formula  symmetry  method  offset of the lowest direct bandgap above the fundamental bandgap in one-shot GW before excitonic corrections [eV]
antifluorite potassium oxide  -  G₀W₀@r2SCAN  0.46
cubic rubidium magnesium hydride  -  G₀W₀@r2SCAN  2.09
Na$_{2}$HgSiS$_{4}$  I$\bar{4}$  G₀W₀@r2SCAN  0.25
Na2TeO3  P21/c  G₀W₀@r2SCAN  0.05
Sc$_{2}$MoO$_{6}$ (scandium molybdenum oxide)  P312  G₀W₀@r2SCAN  0.00
CdZnSi$_{2}$O$_{6}$  C2/c  G₀W₀@r2SCAN  0.00
Ca$_{4}$F$_{7}$ (calcium fluoride)  Immm  G₀W₀@r2SCAN  0.00